Computed values

CuAlSnO4 in Imma / DFT (LDA) (remark: doubtful) / density of states within about 0.4 eV of the Fermi level 0.218 states/eV per atom / spin polarisation near the Fermi level -52.86 %
La2Sb (100) in I4/mmm, 4.7 Å thin film / DFT (PBE) / mean distance to the nearest neighbour 3.228 Å / distance between the film's outermost nuclei 3.207 Å / shortest distance between two atoms 3.193 Å
Li2BiNbO6 (11-20) in R-3, 5.1 Å thin film / DFT (LDA) / electron affinity 5.79 eV
RbLaSn2O6 in P4/mmm / DFT (r2SCAN) / calculated band gap 1.55 eV